Q: What does DFT-r2SCAN give for SiO2 (Cc) (-3.6% uniaxial strain along [010]) (remark: doubtful)?
A: The orientationally averaged effective hole mass (harmonic average) is 2.566 m_e.